Computed values

We ran r²SCAN+rVV10 on K2ThSnTe4 (P2/m) and found that its band centre from the valence band top (filled shells, Sn 5s) is -5.47 eV, its electrons per atom (filled shells, Sn 5p) is 1.8, its electrons per atom (filled shells, Te 5s) is 1.7, its band centre from the valence band top (filled shells, Te 5s) is -10.52 eV, its electrons per atom (filled shells, Te 5p) is 4.7 and its band centre from the valence band top (filled shells, Te 5p) is -2.01 eV.
When the rubidium lithium gadolinium bromide Rb2LiGdBr6 (Fm-3m, No. 225) is calculated with r²SCAN+rVV10, the band centre from the valence band top (filled shells, Br 4p) is -1.27 eV.
When the potassium cerium telluride KCeTe2 (R-3m, No. 166) is calculated with r²SCAN+rVV10, the band centre from the valence band top (filled shells, Te 5s) is -10.44 eV, the electrons per atom (filled shells, Te 5p) is 4.8 and the band centre from the valence band top (filled shells, Te 5p) is -2.03 eV.
When the barium lead selenide BaPb2Se3 (Immm, No. 71) is calculated with r²SCAN+rVV10, the band centre from the valence band top (filled shells, Se 4p) is -1.68 eV.
We ran r²SCAN+rVV10 on Fr2RbBiCl6 (P21/c) and found that its band centre from the valence band top (filled shells, Cl 3p) is -1.37 eV.
We ran DFT-r2SCAN on the copper gallium selenide CuGa5Se8 (P-42m, No. 111) and found that its band centre from the valence band top (filled shells, Se 4p) is -3.37 eV.
When NpS2Cl2 (C2/m, No. 12) is calculated with r²SCAN+rVV10, the band centre from the valence band top (filled shells, Cl 3p) is -3.07 eV.
When K2EuGeSe5 (P21/c, No. 14) is calculated with r²SCAN+rVV10, the band centre from the valence band top (filled shells, Ge 4s) is -10.92 eV, the electrons per atom (filled shells, Ge 4p) is 2.3, the electrons per atom (filled shells, Se 4p) is 4.6 and the band centre from the valence band top (filled shells, Se 4p) is -3.64 eV.
We ran r²SCAN+rVV10 on Tl3Nd2YTe6 (C2/m) and found that its band centre from the valence band top (filled shells, Te 5s) is -11.12 eV, its electrons per atom (filled shells, Te 5p) is 4.5 and its band centre from the valence band top (filled shells, Te 5p) is -2.60 eV.
When the rubidium lanthanum bismuth sulfide Rb4La3BiS8 (R-3m, No. 166) is calculated with r²SCAN+rVV10, the band centre from the valence band top (filled shells, Bi 6s) is -9.35 eV, the electrons per atom (filled shells, Bi 6p) is 2.1, the electrons per atom (filled shells, S 3p) is 4.9 and the band centre from the valence band top (filled shells, S 3p) is -1.14 eV.
When NiGeS3 (Amm2, No. 38) is calculated with r²SCAN+rVV10, the band centre from the valence band top (filled shells, S 3p) is -3.45 eV.
When the sodium manganese uranium selenide Na3Mn2USe6 (C2/m, No. 12) is calculated with DFT-r2SCAN, the band centre from the valence band top (filled shells, Se 4p) is -2.62 eV.